First-principles data

1. KNaIn2Si2 (P4mm): DFT (LDA) volume 24.9 Å³ per atom